crystal	space group	functional	minimum direct gap minus fundamental gap from HSE06 with spin-orbit coupling [eV]	E_g(HSE06) − E_g(HSE06+SOC) [eV]
AgGaGeS4	P1	HSE06 with spin-orbit coupling	0.00	0.01
CsK2Ag3As2	R-3m	HSE06 with spin-orbit coupling	0.00	0.08
rubidium silver arsenide Rb2AgAs	Cmcm	HSE06 with spin-orbit coupling	0.00	0.00
silver palladium oxide Ag2PdO2	Immm	HSE06 with spin-orbit coupling	1.16	0.02
AsBCa3O3	P6_3/mmc	HSE06 with spin-orbit coupling	0.00	0.07
NaGaSe2	I4/mcm	HSE06 with spin-orbit coupling	0.19	0.03
AsCuIn2S2	I-4m2	HSE06 with spin-orbit coupling	0.00	0.01
thallium mercury telluride Tl2Hg3Te4	C2/c	HSE06 with spin-orbit coupling	0.00	0.18